First-principles data

rhombohedral AgBrSrTe (#166) / r2SCAN+rVV10 shifted to the HSE06 gap / static refractive index n(0) 2.34 / electronic contribution to the dielectric constant 5.46 / 589 nm refractive index 2.52 / long-wavelength birefringence 0.041 / birefringence at a wavelength of 589 nm 0.085 / absorption threshold for vertical transitions at α = 1 μm⁻¹ 2.54 eV
trigonal Cl6NaNpRb (#163) / r2SCAN+rVV10 / formation energy per atom -2.24 eV atom⁻¹
monoclinic Br3CeCl (#12) / r2SCAN+rVV10 shifted to the HSE06 gap / calculated absorption threshold measured from the band-gap energy 0.07 eV / absorption threshold for vertical transitions at α = 10 μm⁻¹ 2.12 eV / absorption coefficient at 589 nm from direct transitions 9.0 per μm / ideal solar cell efficiency for a 0.5 μm thick absorber with direct absorption only 22.6 %
La2TeO6 (P321) / r2SCAN + SOC / SOC-induced valence-band spin splitting 6 meV / linear-in-k valence-band spin-splitting parameter 0.09 eV Å / conduction-band spin splitting Δ_c 0.00 meV